Computed values

According to HSE06@PBE, orthorhombic ordered GaP0.75As0.25 (Amm2) has a calculated lowest direct bandgap of 2.114 eV.

At the SevenNet-l3i5+D3(BJ) (machine-learned potential) level, InGaPAs (Pmm2) (+1.2% uniaxial strain along [010]) shows a strain energy of 0.903 meV/atom and an axial stress under uniaxial loading (tensile positive) of 1.001 GPa.

According to PBE+D3, BaAg2Se2 (I4/mmm) has a cell volume per atom of 25 Å³/atom.

At the PET-OMat-S (machine-learned potential) level, monoclinic In2B3As2Sb3 (Cm) shows a formation energy per atom of 0.2 eV/atom.